crystal  case  theory  remark  result
diamond (C)  substitutional sulfur impurity (SC), charge +1, spin 1/2, about C3v symmetry, nucleus: C with 3 C at 1.52 to 1.54 Å and 1 S at 1.69 Å, 1.69 Å from the atom with the most spin, mean of 3 alike  r²SCAN on HSE06 geometries  in a test radical the isotropic part was over 25% off the all-electron value  isotropic ¹³C hyperfine coupling constant 56.9 MHz; ¹³C anisotropic hyperfine parameter b (A∥ = a + 2b) 4.96 MHz
4H-CSi  vacancy on the silicon sublattice complexed with sulfur on the carbon site (VSi–SC), 4H polytype, charge 0, spin 1, on the hexagonal site of C and the hexagonal site of Si, about Cs symmetry, nucleus: C with 3 Si at 1.82 Å, 3.33 Å from the atom with the most spin  HSE  -  isotropic ¹³C hyperfine coupling constant 52.8 MHz; ¹³C anisotropic hyperfine parameter b (A∥ = a + 2b) 19.6 MHz; Voronoi spin population of the atom 0.442 electrons; atomic s spin population ρ_s (PAW sphere) 0.022 electrons; p-projected spin magnetization within the atom's PAW sphere 0.226 electrons